First-principles data

1. EuCuGa$_{3}$ (I4mm, tetragonal): HSE (remark: not the ground state) net spin moment 1.4 μB/atom
2. RhCo (P$\bar{3}$m1, trigonal): HISS net spin moment 1.7 μB/atom